WC run on V3Mo2Pd (P4/mmm) finished: density of states N(E) averaged over approximately EF ± 0.4 eV = 1.037 states/eV per atom
PET-OMat-S (machine-learned potential) run on SrMg2Pd (Cmcm), neutral Mg vacancy, 32-atom cell, from the pure elements finished: ΔEf = 1.12 eV